Computed values

isolated neutral Ti–Rh diatomic system, lowest state found, E(AB) − E(A) − E(B)
functional: scalar-relativistic r²SCAN
remark: not checked against measurements
interaction energy (0.25 Å apart): 10177.3 eV
interaction energy (0.3 Å apart): 6737.0 eV
interaction energy (0.35 Å apart): 4509.0 eV
interaction energy (0.4 Å apart): 3146.7 eV
interaction energy (0.45 Å apart): 2264.0 eV
interaction energy (0.5 Å apart): 1666.8 eV

an isolated pair of neutral Nb and Cs atoms, lowest electronic state found, relative to the separate atoms
functional: scalar-relativistic CCSD(T)
remark: not checked against measurements; less sure, as one determinant describes the pair poorly
interaction energy (2 Å apart): 5.087 eV
interaction energy (2.2 Å apart): 1.876 eV
interaction energy (2.4 Å apart): 0.500 eV
interaction energy (2.8 Å apart): -0.543 eV

isolated neutral Ru–Ag diatomic system, lowest state found, E(AB) − E(A) − E(B)
functional: scalar-relativistic LDA
remark: not checked against measurements
interaction energy (1.4 Å apart): 32.90 eV
interaction energy (1.5 Å apart): 20.43 eV
interaction energy (1.6 Å apart): 12.37 eV
interaction energy (1.8 Å apart): 3.703 eV
interaction energy (2 Å apart): -0.288 eV
interaction energy (2.2 Å apart): -1.833 eV

an isolated pair of neutral Zn and Pt atoms, lowest electronic state found, relative to the separate atoms
functional: scalar-relativistic Hartree-Fock
remark: not checked against measurements
interaction energy (0.35 Å apart): 8142.1 eV
interaction energy (0.4 Å apart): 5539.5 eV
interaction energy (0.45 Å apart): 3902.0 eV
interaction energy (0.5 Å apart): 2807.0 eV
interaction energy (0.6 Å apart): 1472.8 eV
interaction energy (0.7 Å apart): 805.6 eV

an isolated pair of neutral Al and V atoms, lowest electronic state found, relative to the separate atoms
functional: scalar-relativistic r²SCAN
remark: not checked against measurements
interaction energy (0.15 Å apart): 10382.3 eV
interaction energy (0.2 Å apart): 5931.3 eV
interaction energy (0.25 Å apart): 3746.7 eV
interaction energy (0.3 Å apart): 2562.0 eV
interaction energy (0.35 Å apart): 1760.9 eV
interaction energy (0.4 Å apart): 1226.7 eV

isolated neutral Cr–Mn diatomic system, lowest state found, E(AB) − E(A) − E(B)
functional: scalar-relativistic Hartree-Fock
remark: not checked against measurements
interaction energy (0.5 Å apart): 1069.5 eV
interaction energy (0.6 Å apart): 536.1 eV
interaction energy (0.7 Å apart): 285.0 eV
interaction energy (0.8 Å apart): 162.2 eV
interaction energy (0.9 Å apart): 98.16 eV
interaction energy (1 Å apart): 62.37 eV

an isolated pair of neutral He and I atoms, lowest electronic state found, relative to the separate atoms
functional: scalar-relativistic LDA
remark: not checked against measurements
interaction energy (2.4 Å apart): 0.077 eV
interaction energy (2.6 Å apart): 0.005 eV
interaction energy (2.8 Å apart): -0.021 eV
interaction energy (3 Å apart): -0.027 eV

isolated neutral Xe–Ir diatomic system, lowest state found, E(AB) − E(A) − E(B)
functional: scalar-relativistic LDA
remark: not checked against measurements; lacks spin-orbit coupling, which matters here
interaction energy (1.2 Å apart): 134.9 eV
interaction energy (1.3 Å apart): 86.47 eV
interaction energy (1.4 Å apart): 55.10 eV
interaction energy (1.5 Å apart): 34.88 eV
interaction energy (1.6 Å apart): 21.76 eV
interaction energy (1.8 Å apart): 7.753 eV

an isolated pair of neutral Mn and Bi atoms, lowest electronic state found, relative to the separate atoms
functional: scalar-relativistic CCSD(T)
remark: not checked against measurements
interaction energy (0.45 Å apart): 3642.1 eV
interaction energy (0.5 Å apart): 2646.6 eV
interaction energy (0.6 Å apart): 1437.0 eV
interaction energy (0.7 Å apart): 813.0 eV
interaction energy (0.8 Å apart): 487.5 eV
interaction energy (0.9 Å apart): 307.3 eV

an isolated pair of neutral Ge and Hg atoms, lowest electronic state found, relative to the separate atoms
functional: scalar-relativistic PBE0
remark: not checked against measurements
interaction energy (0.35 Å apart): 8830.9 eV
interaction energy (0.4 Å apart): 6070.4 eV
interaction energy (0.45 Å apart): 4290.7 eV
interaction energy (0.5 Å apart): 3068.9 eV
interaction energy (0.6 Å apart): 1613.8 eV
interaction energy (0.7 Å apart): 910.3 eV

isolated neutral F–Sr diatomic system, lowest state found, E(AB) − E(A) − E(B)
functional: scalar-relativistic MP2
remark: not checked against measurements
interaction energy (0.15 Å apart): 11266.4 eV
interaction energy (0.2 Å apart): 6608.9 eV
interaction energy (0.25 Å apart): 4195.2 eV
interaction energy (0.3 Å apart): 2757.3 eV
interaction energy (0.35 Å apart): 1877.3 eV
interaction energy (0.4 Å apart): 1322.9 eV

an isolated pair of neutral O and Bi atoms, lowest electronic state found, relative to the separate atoms
functional: scalar-relativistic MP2
remark: not checked against measurements
interaction energy (0.7 Å apart): 351.5 eV
interaction energy (0.8 Å apart): 213.9 eV

an isolated pair of neutral I and Ir atoms, lowest electronic state found, relative to the separate atoms
functional: scalar-relativistic LDA
remark: not checked against measurements; lacks spin-orbit coupling, which matters here
interaction energy (1.2 Å apart): 131.1 eV
interaction energy (1.3 Å apart): 82.98 eV
interaction energy (1.4 Å apart): 51.45 eV
interaction energy (1.5 Å apart): 31.07 eV
interaction energy (1.6 Å apart): 17.86 eV
interaction energy (1.8 Å apart): 3.795 eV

an isolated pair of neutral Zr and Tl atoms, lowest electronic state found, relative to the separate atoms
functional: scalar-relativistic ωB97M-V
remark: not checked against measurements; lacks spin-orbit coupling, which matters here
interaction energy (1.1 Å apart): 180.9 eV
interaction energy (1.2 Å apart): 119.7 eV
interaction energy (1.3 Å apart): 80.63 eV
interaction energy (1.4 Å apart): 54.94 eV
interaction energy (1.5 Å apart): 37.69 eV
interaction energy (1.6 Å apart): 25.83 eV

isolated neutral Ca–Cd diatomic system, lowest state found, E(AB) − E(A) − E(B)
functional: scalar-relativistic PBE0
remark: not checked against measurements
interaction energy (0.6 Å apart): 980.0 eV
interaction energy (0.7 Å apart): 566.7 eV
interaction energy (0.8 Å apart): 338.9 eV
interaction energy (0.9 Å apart): 212.8 eV
interaction energy (1 Å apart): 139.2 eV
interaction energy (1.1 Å apart): 93.65 eV

isolated neutral Ag–In diatomic system, lowest state found, E(AB) − E(A) − E(B)
functional: scalar-relativistic LDA
remark: not checked against measurements
interaction energy (0.35 Å apart): 8808.8 eV
interaction energy (0.4 Å apart): 6071.5 eV
interaction energy (0.45 Å apart): 4383.2 eV
interaction energy (0.5 Å apart): 3263.8 eV
interaction energy (0.6 Å apart): 1857.4 eV
interaction energy (0.7 Å apart): 1061.3 eV